DFT results

With DFT (r2SCAN), we obtain for NaLi(BF4)2 (Pmma, orthorhombic) (window: 50 260) a highest zone-centre vibrational wavenumber excluding the longitudinal-optical (LO) shift of 1167 cm⁻¹.
With r2SCAN+rVV10, we obtain for PbBrCl (Pnma) a highest zone-centre vibrational wavenumber excluding the longitudinal-optical (LO) shift of 199 cm⁻¹, a frequency of the most intense Raman mode in the 120–400 cm⁻¹ range of 154 cm⁻¹, a dS/dΩ of the strongest Raman line within 120–400 cm⁻¹ of 383.4 10⁻⁹ per cm and steradian, a total Raman scattering efficiency in the 120–400 cm⁻¹ range (excluding LO modes) of 573.2 10⁻⁹ per cm and steradian and an area of the most intense Raman band in the 120–400 cm⁻¹ range as a percentage of the full-spectrum area of 24 %.
With DFT (r2SCAN), we obtain for BaAcH3 (P3m1, trigonal) a highest zone-centre vibrational wavenumber excluding the longitudinal-optical (LO) shift of 958 cm⁻¹, a lowest optic-mode frequency ω_opt,min of 56 cm⁻¹ and a frequency of H vibrating in phase with its periodic images of 758 cm⁻¹.
Calculations on SiNBr (Pca21, orthorhombic) with r2SCAN+rVV10 yield a highest zone-centre vibrational wavenumber excluding the longitudinal-optical (LO) shift of 980 cm⁻¹, a frequency of the most intense Raman mode in the 120–400 cm⁻¹ range of 186 cm⁻¹, a dS/dΩ of the strongest Raman line within 120–400 cm⁻¹ of 332.5 10⁻⁹ per cm and steradian, a total Raman scattering efficiency in the 120–400 cm⁻¹ range (excluding LO modes) of 350.8 10⁻⁹ per cm and steradian and an area of the most intense Raman band in the 120–400 cm⁻¹ range as a percentage of the full-spectrum area of 54 %.
Calculations on HfZrH (Cmme, orthorhombic) with DFT (r2SCAN) yield a highest zone-centre vibrational wavenumber excluding the longitudinal-optical (LO) shift of 1374 cm⁻¹, a lowest optic-mode frequency ω_opt,min of 96 cm⁻¹ and a frequency of H vibrating in phase with its periodic images of 1323 cm⁻¹.
Calculations on SnF3 (R-3, rhombohedral) with r2SCAN+rVV10 yield a highest zone-centre vibrational wavenumber excluding the longitudinal-optical (LO) shift of 559 cm⁻¹, a frequency of the most intense Raman mode in the 120–400 cm⁻¹ range of 247 cm⁻¹, a dS/dΩ of the strongest Raman line within 120–400 cm⁻¹ of 44.1 10⁻⁹ per cm and steradian, a total Raman scattering efficiency in the 120–400 cm⁻¹ range (excluding LO modes) of 88.8 10⁻⁹ per cm and steradian and an area of the most intense Raman band in the 120–400 cm⁻¹ range as a percentage of the full-spectrum area of 7 %.
With DFT (r2SCAN), we obtain for NiH (P63mc, hexagonal) a highest zone-centre vibrational wavenumber excluding the longitudinal-optical (LO) shift of 1291 cm⁻¹, a lowest optic-mode frequency ω_opt,min of 84 cm⁻¹ and a frequency of H vibrating in phase with its periodic images of 1173 cm⁻¹.
Calculations on K2ThO3 (C2/c) with DFT (r2SCAN) yield a highest zone-centre vibrational wavenumber excluding the longitudinal-optical (LO) shift of 554 cm⁻¹, a frequency of the most intense Raman mode in the 120–400 cm⁻¹ range of 314 cm⁻¹, a dS/dΩ of the strongest Raman line within 120–400 cm⁻¹ of 26.5 10⁻⁹ per cm and steradian, a total Raman scattering efficiency in the 120–400 cm⁻¹ range (excluding LO modes) of 109.5 10⁻⁹ per cm and steradian and an area of the most intense Raman band in the 120–400 cm⁻¹ range as a percentage of the full-spectrum area of 22 %.
With DFT (r2SCAN), we obtain for LaNi2H4 (Cmmm, orthorhombic) a highest zone-centre vibrational wavenumber excluding the longitudinal-optical (LO) shift of 1497 cm⁻¹, a lowest optic-mode frequency ω_opt,min of 40 cm⁻¹ and a frequency of H vibrating in phase with its periodic images of 1176 cm⁻¹.
With DFT (r2SCAN), we obtain for LiBa4Ta3O12 (R3m, rhombohedral) a highest zone-centre vibrational wavenumber excluding the longitudinal-optical (LO) shift of 819 cm⁻¹, a frequency of the most intense Raman mode in the 120–400 cm⁻¹ range of 269 cm⁻¹, a dS/dΩ of the strongest Raman line within 120–400 cm⁻¹ of 89.6 10⁻⁹ per cm and steradian, a total Raman scattering efficiency in the 120–400 cm⁻¹ range (excluding LO modes) of 395.2 10⁻⁹ per cm and steradian and an area of the most intense Raman band in the 120–400 cm⁻¹ range as a percentage of the full-spectrum area of 7 %.
With r2SCAN+rVV10, we obtain for K2S2O5 (P21/m) a highest zone-centre vibrational wavenumber excluding the longitudinal-optical (LO) shift of 1180 cm⁻¹, a frequency of the most intense Raman mode in the 120–400 cm⁻¹ range of 237 cm⁻¹, a dS/dΩ of the strongest Raman line within 120–400 cm⁻¹ of 183.1 10⁻⁹ per cm and steradian, a total Raman scattering efficiency in the 120–400 cm⁻¹ range (excluding LO modes) of 257.1 10⁻⁹ per cm and steradian and an area of the most intense Raman band in the 120–400 cm⁻¹ range as a percentage of the full-spectrum area of 39 %.
Calculations on AlSCl (Pmn21, orthorhombic) with r2SCAN+rVV10 yield a highest zone-centre vibrational wavenumber excluding the longitudinal-optical (LO) shift of 563 cm⁻¹, a frequency of the most intense Raman mode in the 120–400 cm⁻¹ range of 246 cm⁻¹, a dS/dΩ of the strongest Raman line within 120–400 cm⁻¹ of 292.3 10⁻⁹ per cm and steradian, a total Raman scattering efficiency in the 120–400 cm⁻¹ range (excluding LO modes) of 340.0 10⁻⁹ per cm and steradian and an area of the most intense Raman band in the 120–400 cm⁻¹ range as a percentage of the full-spectrum area of 53 %.